Task: estimate the vdW-DF-cx result for neutral nitrogen at an interstitial site in monoclinic Ti2NbTa3C6 (Pm, monoclinic) (24-atom cell, from the pure elements) (remark: doubtful: it includes the strain energy of another functional's geometry).
Answer: formation enthalpy 3.22 eV

Q: What does r²SCAN give for a neutral F interstitial in rock-salt SnTe (Fm-3m) (32-atom cell, Te-rich) (remark: doubtful: it includes the strain energy of another functional's geometry)?
A: The formation enthalpy is -2.93 eV.

Task: estimate the MACE-MPA-0 (machine-learned potential) result for a neutral vacancy on the manganese sublattice in tetragonal MnPt (P4/mmm, tetragonal) (32-atom cell, Pt-rich) (remark: doubtful: it relaxed to a cell whose proportions differ from the given one's by over 8%).
Answer: formation enthalpy 0.74 eV

Task: estimate the GGA-PBEsol result for neutral antisite gallium on the aluminum sublattice (site 1 of 4) in trigonal Al4Ga4P7As (P3m1, trigonal) (48-atom cell, from the pure elements) (remark: doubtful).
Answer: formation enthalpy 0.36 eV

Task: estimate the PET-OMat-S (machine-learned potential) result for a neutral vacancy on the tantalum sublattice in monoclinic Nb3TaP4 (Pm, monoclinic) (32-atom cell, from the pure elements).
Answer: formation enthalpy 2.21 eV

Task: estimate the GGA-PBE result for neutral oxygen at an interstitial site in trigonal ScGe2SbTe5 (P3m1, trigonal) (36-atom cell, from the pure elements) (remark: doubtful: it includes the strain energy of another functional's geometry).
Answer: formation enthalpy -1.67 eV

Task: estimate the WC result for a neutral native silicon interstitial in diamond cubic silicon (54-atom cell, from the pure elements) (remark: doubtful: it includes the strain energy of another functional's geometry).
Answer: formation enthalpy 3.18 eV

Task: estimate the r²SCAN result for a neutral vacancy on the silicon sublattice (site 1 of 5) in monoclinic Ni2Co3Si10 (C2/m, monoclinic) (45-atom cell, from the pure elements).
Answer: formation enthalpy 2.43 eV

Q: What does DFT-LDA give for a neutral native tin interstitial in monoclinic SnTaSe4 (P2/m, monoclinic) (24-atom cell, from the pure elements) (remark: doubtful: it includes the strain energy of another functional's geometry)?
A: The formation enthalpy is 0.20 eV.

Task: estimate the MACE-MPA-0 (machine-learned potential) result for a neutral native strontium interstitial in trigonal Ti2HfSrBa2O9 (P3m1, trigonal) (30-atom cell, from the pure elements).
Answer: formation enthalpy 4.61 eV

Q: What does GGA-PBEsol give for neutral hydrogen at an interstitial site in tetragonal TiZr3O8 (I-42m, tetragonal) (24-atom cell, from the pure elements)?
A: The formation enthalpy is 1.87 eV.

Task: estimate the DFT-LDA result for a neutral vacancy on the gallium sublattice (next to 2 As and 2 Sb) in orthorhombic Ga3InSb3As (Amm2, orthorhombic) (32-atom cell, from the pure elements) (remark: doubtful: it includes the strain energy of another functional's geometry).
Answer: formation enthalpy 2.19 eV